Calculated properties

HSE06 hybrid DFT predicts that a (101)-oriented ordered SrMg$_{0.8}$Zn$_{0.2}$ surface (P4/mmm) (film 8.0 angstroms in thickness) (remark: doubtful) has a density of states N(E) averaged over approximately E$_F$ ± 0.2 eV of 1.029 states/eV per atom.
HSE06 hybrid DFT gives the (101) surface of IrIn2 (I4/mcm) (8.5 Å film) a density of states N(E) averaged over approximately E$_F$ ± 0.2 eV of 0.494 states/eV per atom.
HSE06 hybrid DFT gives a (100)-oriented AlIn$_2$Sb$_3$ surface (Pmmn) (film 10.0 angstroms in thickness) a density of states N(E) averaged over approximately E$_F$ ± 0.2 eV of 0.287 states/eV per atom.
DFT (PBEsol) predicts that a (010)-oriented Sn$_4$NiPd surface (P2$_1$/c) (film 10.4 angstroms in thickness) (remark: doubtful: this method may have relaxed the cell to another structure than the given one) has a density of states N(E) averaged over approximately E$_F$ ± 0.2 eV of 0.438 states/eV per atom.
DFT (PBEsol) gives a (100)-oriented NiNb$_2$Ge$_2$ surface (C2/m) (film 12.8 angstroms in thickness) a density of states N(E) averaged over approximately E$_F$ ± 0.2 eV of 0.506 states/eV per atom.
r2SCAN meta-GGA predicts that a (100)-oriented GaAg$_2$Ca surface (Pnma) (film 11.6 angstroms in thickness) (remark: doubtful) has a density of states N(E) averaged over approximately E$_F$ ± 0.2 eV of 0.369 states/eV per atom.
r2SCAN meta-GGA gives a film with its surfaces parallel to the (11$\bar{2}$0) planes of GaAuZr (thickness ≈ 9 Å, Zn substituted for the outermost Au) a density of states N(E) averaged over approximately E$_F$ ± 0.2 eV of 0.596 states/eV per atom.
r2SCAN meta-GGA predicts that Al$_2$GaCo$_3$ (P4/mmm) has a density of states N(E) averaged over approximately E$_F$ ± 0.2 eV of 0.453 states/eV per atom.
r2SCAN meta-GGA gives a (110)-oriented Co$_2$HfSc surface (P4/mmm) (film 6.6 angstroms in thickness) (remark: doubtful) a density of states N(E) averaged over approximately E$_F$ ± 0.2 eV of 0.586 states/eV per atom.
HSE06 hybrid DFT predicts that the (11-20) surface of Y2PTe (P63/mmc) (4.1 Å film) has a density of states N(E) averaged over approximately E$_F$ ± 0.2 eV of 0.386 states/eV per atom.
HSE06 hybrid DFT predicts that a (11$\bar{2}$0)-oriented SnHfS$_2$ surface (R$\bar{3}$m) (film 13.9 angstroms in thickness) has a density of states N(E) averaged over approximately E$_F$ ± 0.2 eV of 0.407 states/eV per atom.
BEEF-vdW gives a (100)-oriented AuYMg$_2$ surface (Cmcm) (film 10.9 angstroms in thickness) a density of states N(E) averaged over approximately E$_F$ ± 0.2 eV of 0.722 states/eV per atom.